Compound, Symmetry, Case, Theory, Remark, Result
(0001) hexagonal GeO2 surface, -, 9.6 Å slab, MACE-MPA-0 (machine-learned potential), -, surface energy γ 0.49 J m⁻²
LaBi3Al4O12, "Im-3m, no. 229", -, HSE06@PBE, -, theoretical E_g 3.94 eV
(11-20) CsICl2 surface, "R-3m, no. 166", 15.0 Å slab, PBE+D3(BJ), -, valence band maximum below the vacuum level 5.65 eV
PdPtTe2, "R3m, no. 160", "P_Te (next to 3 Pd), 1 in every 14 substituted", SevenNet-0 (machine-learned potential), doubtful: it includes the strain energy of another functional's geometry, substitution energy 0.48 eV
wurtzite InP, "P6_3mc, no. 186", "Ge_P, doped with 25% germanium", SCAN, doubtful, net spin magnetisation per cell 0.182 Bohr magnetons; largest single-site spin moment (m_max) 0.071 Bohr magnetons
CuAg3I4, "P-43m, no. 215", -, GGA-PBEsol, -, "harmonic mean of the directional hole effective masses 0.382 mₑ; VRH shear modulus G 8.08 GPa; Young's modulus (Voigt–Reuss–Hill average) 22.62 GPa; maximum zone-centre vibrational frequency of the computational cell 139.4 cm^-1; energy of mixing ΔE_mix (reference states: CuI and AgI, both in space group F-43m) 4.892 meV per atom; Poisson's ratio ν_H in the Hill approximation 0.399"
ordered Sc0.5In0.5N, -, "slab model of the (110) surface, slab thickness ca. 9 Å, Miller indices {100} in the underlying cubic lattice, Ga substitution at the outermost Sc positions", GGA-PBE, doubtful, DOS within ~0.2 eV of E_F 0.067 states/eV per atom
ordered Ga1.5Al0.5S3, "R3, no. 146", -, DFT-LDA, -, theoretical width of the largest electronic gap close to E_F 0.861 eV; theoretical E_LUMO − E_HOMO 0.861 eV